Calculated properties

Task: estimate the PET-OMAD-S (machine-learned potential) result for rhombohedral Ca4N2ClI (space group R-3m).
Answer: bulk elastic modulus 57 GPa

Task: estimate the DFT (PBEsol) result for tetragonal Sr4Ca4Si3Ge (space group I4mm).
Answer: bulk elastic modulus 34 GPa

Task: estimate the PET-OMat-S (machine-learned potential) result for orthorhombic Ni5In3Sn2 (space group Cmcm).
Answer: bulk elastic modulus 113 GPa

Task: estimate the r2SCAN meta-GGA result for monoclinic MgCd3HgSeTe4 (space group Cm).
Answer: bulk elastic modulus 41 GPa

Task: estimate the PET-OMAD-S (machine-learned potential) result for tetragonal V8N (space group P42/mnm).
Answer: bulk elastic modulus 194 GPa

Task: estimate the r2SCAN meta-GGA result for tetragonal MgYAg2 (space group P4/mmm).
Answer: bulk elastic modulus 67 GPa

Q: What does r2SCAN meta-GGA give for tetragonal Sc2GeSe (space group P4/mmm)?
A: The bulk elastic modulus is 85 GPa.

Task: estimate the PET-OMat-S (machine-learned potential) result for monoclinic Ti2Nb4Ni9 (space group Cm).
Answer: bulk elastic modulus 177 GPa

Q: What does DFT (PBEsol) give for monoclinic Y2Ag2Ga3 (space group C2/m)?
A: The bulk elastic modulus is 88 GPa.

Task: estimate the PET-OMat-S (machine-learned potential) result for monoclinic Tl2Se5 (space group C2/m).
Answer: bulk elastic modulus 19 GPa

Q: What does HSE06 hybrid DFT give for orthorhombic Ca2CuAu (space group Cmmm)?
A: The bulk elastic modulus is 40 GPa.

Q: What does DFT (PBEsol) give for orthorhombic Zr3Rh2PdAl2In (space group Amm2)?
A: The bulk elastic modulus is 150 GPa.

Task: estimate the EAM (force field) result for face-centered cubic Ni.
Answer: bulk elastic modulus 181 GPa
In experiments on it, the bulk modulus is 177 GPa (298 K).

Q: What does SevenNet-0 (machine-learned potential) give for tetragonal FeRh2Pt (space group I-4m2)?
A: The bulk elastic modulus is 216 GPa.

Q: What does r2SCAN meta-GGA give for trigonal Au2Ag7 (space group P-31m)?
A: The bulk elastic modulus is 114 GPa.

Q: What does PET-MAD-S 1.6 (machine-learned potential) give for Pt8Si (space group I4/mmm)?
A: The bulk elastic modulus is 222 GPa.